Simulation summary

chromium dibromide (CrBr₂) [#136], (001) face, 3.7 Å thin film
functional: r2SCAN
calculated energy gap: 0.8 eV

CaMgCu [#129]
functional: HSE06
elastic constant C33: 55.39 GPa
elastic constant C44: 25.45 GPa
Poisson's ratio (Hill): 0.258

Ti₂RhNiSb₂ [#160], P_Sb (next to 3 Ni, 1 Rh and 6 Ti), 1/8 substitution
functional: TASK
remark: doubtful: the cells may be in different spin or electronic states, so their differences needn't come from the stated change
average DOS within approximately ±0.4 eV of the Fermi level: 0.524 states/eV per atom

CeFe₂P₂ [#139], Li_Ce, 1/5 substitution
functional: r2SCAN
average DOS within approximately ±0.4 eV of the Fermi level: 1.026 states/eV per atom